Compound & System & Functional & Remark & Result \\
\hline
sublimation Al2(C5H9O2)2(Et)4(s) → Al2(C5H9O2)2(Et)4(g) (C5H9O2 has SMILES [O-]CC1CCCO1) & molecular solid, space group: P21/c, formula units per primitive cell: 4 & PBE0-D4//rev-vdW-DF2 & the same calculation in rev-vdW-DF2 missed its lab check on differences between like compounds & ΔE$_{sub}$ (static, no vibrations) 128.1 kJ/mol; ΔH$_{sub}$(298 K) estimated as ΔE$_{static}$ − 2RT 123.2 kJ/mol; static sublimation energy (D4 dispersion term only) 131.1 kJ/mol \\
solid C2H8ClNOSi (SMILES C[N+]1(C)O[SiH2-]1Cl) & molecular solid, space group: P$\bar{1}$, formula units per primitive cell: 2 & r2SCAN+rVV10//rev-vdW-DF2 & the same calculation in rev-vdW-DF2 missed its lab check on differences between like compounds; the molecule's bonding changes as it leaves the crystal & ΔE$_{sub}$ (static, no vibrations) 70.5 kJ/mol; latent heat of sublimation at 298 K 64.9 kJ/mol \\
solid Zn(Et)2 & molecular crystal, space group I41md, 2 formula units per primitive cell & rev-vdW-DF2 & this method missed its lab check on differences between like compounds; this functional's sublimation energies depend on the pseudopotentials & ΔE$_{sub}$ (static, no vibrations) 65.7 kJ/mol; latent heat of sublimation at 298 K 61.4 kJ/mol; E$_{coh}$ (relative to isolated molecules at the in-crystal geometry) 66.4 kJ/mol; ΔE$_{intra}$ (crystal conformation → relaxed gas-phase conformation) -0.7 kJ/mol \\
sublimation Ga2(C8H15N2)2(Me)4(s) → Ga2(C8H15N2)2(Me)4(g) (C8H15N2 has SMILES CC(C)(C)N=C1CCC[N-]1) & molecular solid, P21/c, 4 f.u. per primitive cell, assumed isostructural with the aluminum analogue & r2SCAN-D4//rev-vdW-DF2 & the same calculation in rev-vdW-DF2 missed its lab check on differences between like compounds & ΔE$_{sub}$ (static, no vibrations) 130.1 kJ/mol; ΔH$_{sub}$(298 K) estimated as ΔE$_{static}$ − 2RT 125.1 kJ/mol; static sublimation energy (D4 dispersion term only) 92.3 kJ/mol \\
solid Ta(C5Me5)(CH2tBu)2(NtBu) (CH2tBu has SMILES CC(C)(C)[CH2-]) & molecular solid, space group: P21/c, formula units per primitive cell: 4 & r2SCAN-D4//rev-vdW-DF2 & the same calculation in rev-vdW-DF2 missed its lab check on differences between like compounds & ΔE$_{sub}$ (static, no vibrations) 117.6 kJ/mol; ΔH$_{sub}$(298 K) estimated as ΔE$_{static}$ − 2RT 112.6 kJ/mol; static sublimation energy (D4 dispersion term only) 85.0 kJ/mol \\
the sublimation W2Cl10(s) → W2Cl10(g) & molecular crystal, space group P-1, 1 formula unit per primitive cell, hypothetical packing copied from the Mo analogue & PBE0-D4//rev-vdW-DF2 & the same calculation in rev-vdW-DF2 missed its lab check on differences between like compounds; the crystal's electronic state is unsure & ΔE$_{sub}$ (static, no vibrations) 130.5 kJ/mol; latent heat of sublimation at 298 K 125.6 kJ/mol; static sublimation energy (D4 dispersion term only) 157.9 kJ/mol \\
W(C$_6$H$_6$)(CO)$_3$ in the solid state & molecular solid, space group: P21/m, formula units per primitive cell: 2 & rev-vdW-DF2 & this method missed its lab check on differences between like compounds; this functional's sublimation energies depend on the pseudopotentials & ΔE$_{sub}$ (static, no vibrations) 112.4 kJ/mol; latent heat of sublimation at 298 K 105.3 kJ/mol; E$_{coh}$ (relative to isolated molecules at the in-crystal geometry) 116.7 kJ/mol; ΔE$_{intra}$ (crystal conformation → relaxed gas-phase conformation) -4.3 kJ/mol \\
solid Ti(C11H20N3)(iPr-guan)(NMe2)2 (C11H20N3 has SMILES CC(C)(C)n1ccn(C(C)(C)C)c1=[N-]) & crystalline molecular solid of P212121 symmetry, 4 formula units per primitive unit cell & rev-vdW-DF2 & this method missed its lab check on differences between like compounds; this functional's sublimation energies depend on the pseudopotentials & ΔE$_{sub}$ (static, no vibrations) 148.4 kJ/mol; ΔH$_{sub}$(298 K) estimated as ΔE$_{static}$ − 2RT 143.4 kJ/mol; E$_{coh}$ (relative to isolated molecules at the in-crystal geometry) 156.0 kJ/mol; ΔE$_{intra}$ (crystal conformation → relaxed gas-phase conformation) -7.6 kJ/mol \\
solid Zr(C12H26N2O2)(OiPr)2 (C12H26N2O2 has SMILES CN(CCN(C)CC(C)(C)[O-])CC(C)(C)[O-]) & molecular solid, P$\bar{1}$, 2 f.u. per primitive cell, assumed isostructural with the titanium analogue & PBE0-D4//rev-vdW-DF2 & the same calculation in rev-vdW-DF2 missed its lab check on differences between like compounds & ΔE$_{sub}$ (static, no vibrations) 99.1 kJ/mol; ΔH$_{sub}$(298 K) estimated as ΔE$_{static}$ − 2RT 94.2 kJ/mol; static sublimation energy (D4 dispersion term only) 114.1 kJ/mol \\
solid Sn(C5H8NS2)(Me)2Cl (C5H8NS2 has SMILES S=C([S-])N1CCCC1) & molecular crystal, space group P-1, 2 formula units per primitive cell & PBE0-D4//rev-vdW-DF2 & the same calculation in rev-vdW-DF2 missed its lab check on differences between like compounds & ΔE$_{sub}$ (static, no vibrations) 118.0 kJ/mol; latent heat of sublimation at 298 K 113.0 kJ/mol; static sublimation energy (D4 dispersion term only) 112.4 kJ/mol \\
sublimation 1/4 Cu4(C3H5O2)4(s) → CuC3H5O2(g) (C3H5O2 has SMILES CCC(=O)[O-]) & type: molecular crystal, space group: P$\bar{1}$, Z (primitive): 2, model: ordered (actual crystal disordered) & PBE0-D4//rev-vdW-DF2 & the same calculation in rev-vdW-DF2 missed its lab check on differences between like compounds; the crystal's bond lengths may be wrong, to judge by measurements & ΔE$_{sub}$ (static, no vibrations) 263.9 kJ/mol; ΔH$_{sub}$(298 K) estimated as ΔE$_{static}$ − 2RT 258.9 kJ/mol \\
solid In(Me)3 & molecular crystal, space group P42/n, 8 formula units per primitive cell & PBE0-D4//rev-vdW-DF2 & the same calculation in rev-vdW-DF2 missed its lab check on differences between like compounds; the crystal has an imaginary mode & ΔE$_{sub}$ (static, no vibrations) 70.1 kJ/mol; latent heat of sublimation at 298 K 62.0 kJ/mol; static sublimation energy (D4 dispersion term only) 54.0 kJ/mol \\
solid Mo(C2HF2N)(CO)5 (C2HF2N has SMILES [C-]#[N+]C(F)F) & molecular solid, P$\bar{1}$, 2 f.u. per primitive cell, assumed isostructural with the chromium analogue & PBE0-D4//rev-vdW-DF2 & the same calculation in rev-vdW-DF2 missed its lab check on differences between like compounds & ΔE$_{sub}$ (static, no vibrations) 86.3 kJ/mol; latent heat of sublimation at 298 K 80.5 kJ/mol; static sublimation energy (D4 dispersion term only) 90.3 kJ/mol \\
solid In(C7H11N2)(Me)2 (C7H11N2 has SMILES CN(C)Cc1ccc[n-]1) & molecular solid, P21/c, 4 f.u. per primitive cell, assumed isostructural with the aluminum analogue & r2SCAN-D4//rev-vdW-DF2 & the same calculation in rev-vdW-DF2 missed its lab check on differences between like compounds; the real compound may be bridged, and far less volatile & ΔE$_{sub}$ (static, no vibrations) 97.6 kJ/mol; ΔH$_{sub}$(298 K) estimated as ΔE$_{static}$ − 2RT 92.6 kJ/mol; static sublimation energy (D4 dispersion term only) 52.5 kJ/mol \\
solid Ir(hfac)(C2H4)2 & molecular crystal, space group Pnma, 4 formula units per primitive cell, hypothetical packing copied from the Rh analogue & r2SCAN-D4//rev-vdW-DF2 & the same calculation in rev-vdW-DF2 missed its lab check on differences between like compounds & ΔE$_{sub}$ (static, no vibrations) 92.2 kJ/mol; ΔH$_{sub}$(298 K) estimated as ΔE$_{static}$ − 2RT 87.2 kJ/mol; static sublimation energy (D4 dispersion term only) 56.9 kJ/mol \\
solid C9H27B3N6 (SMILES CN(C)B1N(C)B(N(C)C)N(C)B(N(C)C)N1C) & molecular solid, space group: P$\bar{1}$, formula units per primitive cell: 2 & r2SCAN-D4//rev-vdW-DF2 & the same calculation in rev-vdW-DF2 missed its lab check on differences between like compounds & ΔE$_{sub}$ (static, no vibrations) 108.1 kJ/mol; ΔH$_{sub}$(298 K) estimated as ΔE$_{static}$ − 2RT 103.2 kJ/mol; static sublimation energy (D4 dispersion term only) 70.5 kJ/mol \\